First-principles data

ordered CuGa0.5Al0.5O2 (space group No. 12) by the study of doping limits (r2SCAN, against HSE06's band edges) => p-type pinning level E_pin − E_VBM -0.76 eV, n-type pinning energy below the CBM 1.13 eV
SnSr7N6 (space group No. 60) by the study of doping limits (r2SCAN, against HSE06's band edges) => p-type pinning level E_pin − E_VBM 1.01 eV
GeSi5 (space group No. 55) by the study of doping limits (r2SCAN+rVV10, against HSE06's band edges) => p-type pinning level E_pin − E_VBM -0.78 eV, n-type pinning energy below the CBM -0.73 eV
Y2Ca3GeS4 (space group No. 8) by the study of doping limits (r2SCAN, against HSE06's band edges) => p-type pinning level E_pin − E_VBM 0.83 eV, n-type pinning energy below the CBM -0.65 eV
MgZn3O4 (space group R3m) by the study of doping limits (r2SCAN, against HSE06's band edges) => p-type pinning level E_pin − E_VBM 0.00 eV, n-type pinning energy below the CBM -1.73 eV
ordered Sn0.1Ge0.4Si0.5 (space group No. 82) by the study of doping limits (r2SCAN, against HSE06's band edges) => p-type pinning level E_pin − E_VBM -1.43 eV, n-type pinning energy below the CBM -0.66 eV
zinc-blende ZnO by the study of doping limits (r2SCAN, against HSE06's band edges) => p-type pinning level E_pin − E_VBM -0.01 eV, n-type pinning energy below the CBM -2.05 eV
Cu3PS4 (space group No. 31) by the study of doping limits (r2SCAN, against HSE06's band edges) => p-type pinning level E_pin − E_VBM -1.17 eV, n-type pinning energy below the CBM 1.11 eV
KYTe2 (space group R-3m) by the study of doping limits (r2SCAN+rVV10, against HSE06's band edges) => p-type pinning level E_pin − E_VBM -0.32 eV, n-type pinning energy below the CBM -0.77 eV
ScZnCuO3 (space group No. 160) by the study of doping limits (r2SCAN, against HSE06's band edges) => p-type pinning level E_pin − E_VBM -0.01 eV, n-type pinning energy below the CBM 1.39 eV
Mg3Li15N7 (space group No. 156) by the study of doping limits (r2SCAN, against HSE06's band edges) => p-type pinning level E_pin − E_VBM 0.71 eV, n-type pinning energy below the CBM 1.34 eV, lower of the n-type and p-type doping limits 0.71 eV
Mo3HfO8 (space group No. 156) by the study of doping limits (r2SCAN, against HSE06's band edges) => p-type pinning level E_pin − E_VBM 0.14 eV, n-type pinning energy below the CBM -0.85 eV
ZnAg2O2 (space group No. 92) by the study of doping limits (r2SCAN, against HSE06's band edges) => p-type pinning level E_pin − E_VBM -0.68 eV, n-type pinning energy below the CBM 0.02 eV, lower of the n-type and p-type doping limits -0.68 eV
ordered ZnTe0.5Se0.5 (space group No. 160) by the study of doping limits (r2SCAN, against HSE06's band edges) => p-type pinning level E_pin − E_VBM -0.68 eV, n-type pinning energy below the CBM -0.24 eV
SnIn2ZnN4 (space group No. 31) by the study of doping limits (r2SCAN, against HSE06's band edges) => p-type pinning level E_pin − E_VBM 1.36 eV, n-type pinning energy below the CBM -1.03 eV
CaTe (space group No. 194) by the study of doping limits (r2SCAN+rVV10, against HSE06's band edges) => p-type pinning level E_pin − E_VBM -0.77 eV, n-type pinning energy below the CBM -0.79 eV, higher of the two doping limits, each measured into the gap from its band edge -0.77 eV
TaIrGe (space group F-43m) by the study of doping limits (r2SCAN, against HSE06's band edges) => p-type pinning level E_pin − E_VBM -0.17 eV, n-type pinning energy below the CBM -0.36 eV
AlCsTe2 (space group No. 15) by the study of doping limits (r2SCAN+rVV10, against HSE06's band edges) => p-type pinning level E_pin − E_VBM -0.47 eV, n-type pinning energy below the CBM 0.17 eV
ordered Ge0.5Si0.5 (space group No. 151) by the study of doping limits (r2SCAN, against HSE06's band edges) => p-type pinning level E_pin − E_VBM -0.44 eV, n-type pinning energy below the CBM -0.70 eV, higher of the two doping limits, each measured into the gap from its band edge -0.44 eV
beta-TeO3 by the study of doping limits (r2SCAN, against HSE06's band edges) => p-type pinning level E_pin − E_VBM 1.03 eV, n-type pinning energy below the CBM -2.05 eV
In2SiO5 (space group P-1) by the study of doping limits (r2SCAN+rVV10, against HSE06's band edges) => p-type pinning level E_pin − E_VBM 1.21 eV, n-type pinning energy below the CBM -0.84 eV
ZnAlPSe (space group P3m1) by the study of doping limits (r2SCAN+rVV10, against HSE06's band edges) => p-type pinning level E_pin − E_VBM 0.76 eV, n-type pinning energy below the CBM 0.84 eV, lower of the n-type and p-type doping limits 0.76 eV
Na2SnSe2S (space group C2/m) by the study of doping limits (r2SCAN, against HSE06's band edges) => p-type pinning level E_pin − E_VBM 0.55 eV, n-type pinning energy below the CBM -0.14 eV, higher of the two doping limits, each measured into the gap from its band edge 0.55 eV
CuAg2AsS4 (space group No. 82) by the study of doping limits (r2SCAN, against HSE06's band edges) => p-type pinning level E_pin − E_VBM -0.14 eV, n-type pinning energy below the CBM 0.52 eV